DFT results

We ran BEEF-vdW on Co4RuZr [No. 216] (+1% biaxial strain in the (001) plane) and found that its magnetization M is 1.1 μ_B/atom. When InFeIr2 [Fm-3m] is calculated with LDA, the magnetization M is 1.1 μ_B/atom. We ran PBEsol on VTi2NbO8 [Cmm2] (on the lattice of VHf2NbO8) and found that its magnetization M is 0.2 μ_B/atom. We ran PBEsol on CrCsTe2 [No. 160] (+1% biaxial strain in the (0001) plane) and found that its magnetization M is 0.8 μ_B/atom. When Ba2CoCu2O2Se2 [No. 139] is calculated with MS1, the magnetization M is 0.3 μ_B/atom. When CaGdSeS [P4mm] is calculated with HISS (remark: not the ground state), the magnetization M is 1.8 μ_B/atom. We ran LDA on Au2Co2HfZn2Zr [No. 115] and found that its magnetization M is 0.1 μ_B/atom. We ran sX-LDA on AlNiTcTi [No. 216] (on the lattice of TiTcPtAl) (remark: doubtful) and found that its magnetization M is 0.0 μ_B/atom. When LaMg2Nd [No. 225] is calculated with r²SCAN (remark: not the ground state), the magnetization M is 1.1 μ_B/atom. When NpSi3 [No. 123] (+0.8% biaxial strain in the (001) plane) is calculated with PBEsol+SOC, the magnetization M is 0.0 μ_B/atom. When PSeV [No. 71] is calculated with HSE06, the magnetization M is 0.3 μ_B/atom. We ran r²SCAN on FeIr3 [No. 221] (on the lattice of UIr3) and found that its magnetization M is 1.1 μ_B/atom. When AlO6Sc2V [No. 146] is calculated with LDA+U, the magnetization M is 0.2 μ_B/atom. We ran PBEsol on MnCu2Zn [P4/mmm] and found that its magnetization M is 0.0 μ_B/atom. When Co8Mn [No. 139] is calculated with PBEsol, the magnetization M is 1.8 μ_B/atom. When NiReSn [No. 216] (on the lattice of MnNiSn) is calculated with WC, the magnetization M is 0.6 μ_B/atom.